First-principles data

orthorhombic Cr3CN(110) (Cmcm), 5.3-Å-thick slab by v2-sregTM -> electronic density of states near the Fermi level (within about 0.2 eV) 0.904 states/eV per atom
orthorhombic LuPd2Si(100) (Pnma), 10.7-Å-thick slab by EV93 -> electronic density of states near the Fermi level (within about 0.2 eV) 0.516 states/eV per atom
TaNi5 (C2/m), (100) surface, 3.8 Å film by r2SCAN -> electronic density of states near the Fermi level (within about 0.2 eV) 1.452 states/eV per atom
orthorhombic TaRhGe(010) (Pnma), 5.7-Å-thick slab by rev-vdW-DF2 -> electronic density of states near the Fermi level (within about 0.2 eV) 0.787 states/eV per atom
trigonal YScAu2Ga2(11-20) (P-3m1), 4.4-Å-thick slab by r2SCAN -> electronic density of states near the Fermi level (within about 0.2 eV) 0.840 states/eV per atom
orthorhombic Au4CuGa(010) (Cmmm), 5.4-Å-thick slab by vdW-DF-C09 -> electronic density of states near the Fermi level (within about 0.2 eV) 0.301 states/eV per atom
Zr4WZn3 (P4/mmm), (110) surface, 4.7 Å film by r²SCAN+SOC -> electronic density of states near the Fermi level (within about 0.2 eV) 0.971 states/eV per atom
HfTiV2O8, (100) film, about 10 Å thick (on the ordered crystal's own axes) by r2SCAN -> electronic density of states near the Fermi level (within about 0.2 eV) 0.114 states/eV per atom, spin polarization near EF 99.88 %, highest spin moment of any atom 0.910 μB
Cu5Zn2Al, (100)-oriented film, ~7 Å thick ({110} of the parent tetragonal lattice), outermost Al replaced by Ga by PBEsol (remark: doubtful) -> electronic density of states near the Fermi level (within about 0.2 eV) 0.381 states/eV per atom
tetragonal Ta3Nb4Mn(110) (P4/mmm), 4.5-Å-thick slab by PBEsol -> electronic density of states near the Fermi level (within about 0.2 eV) 1.426 states/eV per atom, spin polarization near EF 0.20 %, highest spin moment of any atom 0.862 μB
orthorhombic Co4Ni(010) (Immm), 3.5-Å-thick slab by r2SCAN -> electronic density of states near the Fermi level (within about 0.2 eV) 0.842 states/eV per atom, spin polarization near EF -64.85 %, highest spin moment of any atom 1.940 μB
Ni (Fm-3m), (311) surface, 11.5 Å film by r2SCAN -> electronic density of states near the Fermi level (within about 0.2 eV) 1.172 states/eV per atom, spin polarization near EF -76.66 %, highest spin moment of any atom 0.862 μB
V8W (I4/mmm) by HSEsol -> electronic density of states near the Fermi level (within about 0.2 eV) 1.124 states/eV per atom
orthorhombic Sn3Si6C(010) (Imm2), 5.9-Å-thick slab by optB86b-vdW -> electronic density of states near the Fermi level (within about 0.2 eV) 0.343 states/eV per atom
tetragonal SrSc4Zn5 (P4/mmm) by HSE06 -> electronic density of states near the Fermi level (within about 0.2 eV) 0.527 states/eV per atom
hexagonal SrPd2In(10-10) (P6_3/mmc), 11.9-Å-thick slab by PBEsol -> electronic density of states near the Fermi level (within about 0.2 eV) 0.463 states/eV per atom